HSE06 hybrid DFT predicts that a Mn-on-Si substitution (Mn_Si) in A15 Nb3Si (dopant: Mn, 12.5%) has a density of states within about 0.4 eV of the Fermi level of 0.758 states/eV per atom.
DFT (PBEsol) gives Zn3SSe2 (Cc) an electron effective mass of 0.12 electron masses.